First-principles data

HSE06 on r²SCAN geometries predicts that an O atom (bonded to 1 In and 3 Zn; 3.56 Å from the defect) at interstitial H (charge -1; as a hydroxyl; nearest metals Ga at 2.7 Å, In at 2.8 Å, In at 2.8 Å, Zn at 2.9 Å and In at 2.9 Å) in InGaZnO4 with an amorphous structure (remark: such values missed their lab check; a learned potential made the glass; it may ionize in a larger cell; metals trap two of the electrons, and in HSE06 such forms are almost never as stable as charge +1) has a ¹⁷O quadrupolar coupling constant C_Q of -1.17 MHz.